AM05 predicts that RuAu intermetallic (P4/nmm) has a density of states within about 0.2 eV of the Fermi energy of 0.822 states/eV per atom and an average band velocity magnitude at EF of 4.092 10⁵ m/s.

DFT-PBEsol gives sodium rhodium selenide (NaRhSe₂) (R3m) a CBM effective mass of 0.25 m0.

DFT-HSE06 predicts that zinc copper silicide (ZnCuSi) (F4̄3m) (on the lattice of AuCuSi) has a calculated band gap of 0.00 eV.

DFT (LDA) predicts that lithium gallium aluminum oxide (Li₂GaAlO₄) (I4̄) has a softest optical mode frequency at q = 0 (negative if unstable) of 248.6 cm⁻¹.

PET-MAD-S 1.6+D3(BJ) (machine-learned potential) predicts that Ge₃H₁₂GaN (R3m) has an elastic stiffness constant C11 of 12.73 GPa, an elastic stiffness constant C12 of 8.18 GPa, an elastic stiffness constant C13 of 4.65 GPa, an elastic stiffness constant C33 of 15.53 GPa and an elastic stiffness constant C44 of 4.11 GPa.

DFT-r2SCAN gives lithium gold molybdenum oxide (LiAuMoO₄) (I4̄) a CBM effective mass of 0.85 m0.

LDA (VWN) predicts that vanadium chloride (VCl₂) (C2/m) has a highest spin magnetic moment among all atomic sites of 2.405 μ_B.

PBEsol+DMFT predicts that Al₅Ni intermetallic (P4/mmm) has a largest screened d-shell local moment in the paramagnetic phase of 0.045 μ_B, a maximum instantaneous local moment of a d shell of 0.949 μ_B and a m*/m_band of 1.049.